DFT results

According to LDA, the neutral Mo vacancy (V_Mo) (site 4 of 7) in Ti3Mo13 (space group Amm2, no. 38) (32-atom supercell, Ti-rich conditions) (remark: doubtful: it includes the strain energy of another functional's geometry) has a formation energy of 4.07 eV.

According to optB88-vdW, a neutral Ge-on-Nb antisite (Ge_Nb) (site 2 of 4) in Ti2Nb8Ge3Si3 (space group P1, no. 1) (supercell size: 32 atoms, reference: pure elements) (remark: doubtful: it includes the strain energy of another functional's geometry) has a formation energy of 1.94 eV.